We ran DFT (LDA) on Ca₂Ge₃ (No. 12) (remark: doubtful: it includes the strain energy of another functional's geometry) and found that its formation energy is -0.4 eV per atom.

When In₃ScO₆ (No. 187) is calculated with DFT (LDA) (remark: doubtful: it includes the strain energy of another functional's geometry), the formation energy is -2.3 eV per atom.

We ran hybrid DFT (HSE06) on NiPd₂RuGe₂ (No. 115) and found that its formation energy is -0.4 eV per atom.

When CaZnCuGe2 (I-4m2) is calculated with DFT (r2SCAN), the formation energy is -0.4 eV per atom.